crystal & case & theory & remark & transition-state energy relative to that on the clean surface, both referenced to the gas phase [eV] \\
\hline
step 1,3-cyclohexadiene* → cyclo[CH$_2$CHCHCHCHCH]* + H* on Ir(111) bearing a precoverage of 2.9 CH$_2$CHCH$_2$ per nm² & 1.03 nm² cell, chd: 1,3-cyclohexadiene & RPBE//rev-vdW-DF2 & the layer rearranges into a higher form than its reference, and a lower one may exist & 1.79 \\
reaction Ru(CH2CHCH2)2(cod)* → Ru(CH2CHCH2)(cod)* + CH2CHCH2* on Ru(0001) precovered with 10.1 H per nm² & 1.59 nm² cell, cod: 1,5-cyclooctadiene & optB88-vdW//rev-vdW-DF2 & the same calculation in rev-vdW-DF2 missed its lab check on clean surfaces' barriers; the search may have missed a lower arrangement of the layer; the clean surface's value is doubtful & 0.40 \\
elementary step *H$_2$O$_2$ → *OOH + *H on Rh(111) in the presence of 1.9 adsorbed MeCp per nm² & 1.57 nm² cell & RPBE//rev-vdW-DF2 & the clean surface's value is doubtful; the clean surface's cell may differ in width & -0.04 \\
the reaction N2H4* → 2 NH2* on Mo(321) precovered with 1.8 acac per nm² & 1.67 nm² cell, acac: acetylacetonate & r2SCAN+rVV10//rev-vdW-DF2 & the same calculation in rev-vdW-DF2 missed its lab check on clean surfaces' barriers; the layer has a lower arrangement that the search missed; the clean surface's cell may differ in width & 0.10 \\